crystal, symmetry, functional, electronic density of states near the Fermi level (within about 0.2 eV) [states/eV per atom], avg. Fermi velocity vF [10⁵ m/s]
Pt1 Ru1, P4/mmm, LDA, 1.294, 4.992